We ran PBEsol on a Zn_Li center in CoLi6Cl8 (space group I4/mmm, tetragonal) (site fraction 1/12) (remark: doubtful) and found that its energy of substitution is 2.0 eV.